Simulation summary

Formula, Method, Sn-F bond length in the first product (bond formed by the reaction) [angstrom], Mayer bond order of the new Sn-F bond in the first product, Hirshfeld charge q(Sn) in the first product [e], Newly formed H–Cl bond distance in product 2 [angstrom], MBO of the newly formed H–Cl bond in product 2
protolytic elimination of HCl from SnClF + HF to form SnF₂ in the gas phase, ωB97X-D3(BJ), 1.93, 0.84, 0.65, 1.28, 0.99